First-principles data

When Re3Tc5OsGe (Amm2) is calculated with DFT-r2SCAN, the formation energy from the elements is 0.0 eV atom⁻¹.
We ran DFT-r2SCAN on Cu4Si3 (P-3m1) and found that its formation energy from the elements is 0.0 eV atom⁻¹.
When In2RuMoSe6 (P-1) is calculated with r2SCAN+rVV10, the formation energy from the elements is -0.5 eV atom⁻¹.
When Li2FeSnO4 (I-4m2) is calculated with r2SCAN+U, the formation energy from the elements is -1.9 eV atom⁻¹.